When an O atom (bonded to 1 In, 1 Ga and 2 Zn at 1.86 to 2.31 Å) in InGaZnO$_{4}$ quenched into the amorphous state at 270 K ps⁻¹ (quenched, defect-free, sample ID 8) is calculated with HSE06 on r2SCAN geometries (remark: such values missed their lab check; a learned potential made the glass), the quadrupole coupling C_Q of ¹⁷O is -3.32 MHz.
We ran transition-state theory on rev-vdW-DF2//r2SCAN+rVV10 on trimethoxy(propyl)silane adsorbed on model native oxide of W: a-WO$_{3}$, 4.1 OH nm⁻² (1.46 nm² supercell) (remark: not checked against measurements; one patch of a glass that a learned potential made) and found that its Arrhenius activation energy of molecular desorption (250 °C) is 1.02 eV, its log10 of the rate constant of molecular desorption in s⁻¹ (150 °C) is 7.7, its log10 of the rate constant of molecular desorption in s⁻¹ (250 °C) is 10.0, its log10 of the rate constant of molecular desorption in s⁻¹ (350 °C) is 11.6 and its log10 of the rate constant of molecular desorption in s⁻¹ (450 °C) is 12.7.